Formula; Symmetry; Case; Theory; Remark; Result; measured
orthorhombic Li3GeBO5; #33; -; r2SCAN meta-GGA; -; bulk elastic modulus 103 GPa; -
monoclinic Ti4F15(10-2); #4; -; r²SCAN+U+rVV10; -; surface energy 0.23 J/m2; -
NaTi2O3; P-3m1; (0001) surface, another cut; r2SCAN meta-GGA; -; surface energy 1.16 J/m2; -
tetragonal NaBiSe2(100); #92; -; r2SCAN meta-GGA; -; surface energy 0.27 J/m2; -
moncheite (PtTe2); -; -; r²SCAN+rVV10; -; net magnetization 0.00 μ_B/atom; -
tetragonal PbTiSnO6; #102; -; r²SCAN+rVV10; -; "modulus of rigidity 85 GPa; elastic modulus 224 GPa"; -
triclinic Ag4PbMg13In2Te20; #1; -; r²SCAN+rVV10; -; E_form -0.70 eV/atom; -
rhombohedral AgRhS2; #160; -; HSE06 hybrid DFT; -; mean atomic volume 18.1 Å³ per atom; -
rhombohedral Sc2SbTe; #166; -; r2SCAN meta-GGA; -; "weighted surface energy of the Wulff shape 0.49 J/m2; fraction of the Wulff shape covered by the predominant {hkl} family 99 %; flatness of the minimum-surface-energy crystal shape 1; elongation ratio of the Wulff shape 1; Wadell sphericity of the Wulff polyhedron 0.81; E_form (5 nm NP) -1.120 eV/atom"; -
hexagonal La2O3; #186; -; r²SCAN+rVV10; -; "calculated density 6.62 g/cc; formation energy with respect to competing phases 132 meV/atom; E_coh 6.99 eV/atom"; La2O3 (P-3m1): density = 6.51 g/cm³ (theoretical full density), cohesive energy = 7.052 eV per atom (heats of formation)
rhombohedral Ba2Ca2Ni13; #166; -; r2SCAN meta-GGA; the magnetic order is undecided; "largest local moment 0.58 Bohr magnetons; saturation magnetization 0.22 T; abs((N_↑ − N_↓)/(N_↑ + N_↓)) at EF 59 %; ferromagnetic stabilization energy relative to the lowest competing magnetic order 2 meV per magnetic atom"; -
tetragonal TaNi12CuZn2; #139; -; r2SCAN meta-GGA; -; "modulus of rigidity 91 GPa; elastic modulus 238 GPa"; -